Calculated properties

monoclinic MoNbS8Ti2 (C2/m), -0.5% (100) biaxial strain by GFN1-xTB (tight binding) → volume per atom 17.4 Å³/atom
tetragonal BaHg2P2 (I4/mmm) by PBEsol → volume per atom 24.2 Å³/atom